Computed values

## BiSc₃S₆(010) (P2₁/m, monoclinic), 5.6 Å film
GGA-PBEsol results
computed band gap: 1.70 eV